single Co atom adsorbed at the B step edge (triangular microfacet) of Ni(111) | transition-state theory on r2SCAN+rVV10 with RPBE's prefactor (remark: this method missed its lab check on barriers; the adatom is metastable, as it's lower once it enters or rearranges the surface) | terrace diffusion hop rate per path at 25 °C: 1.2e+11 s⁻¹
zircon-type ZrSiO4, V_Si-V_O, charge -3, spin 1/2, about Cs symmetry, nucleus: Si with 4 O at 1.62 Å, 3.65 Å from the atom with the most spin | DD-PBE0 on HSE06 geometries | spin-up minus spin-down electron count in the atom's Voronoi cell: 0.004 electrons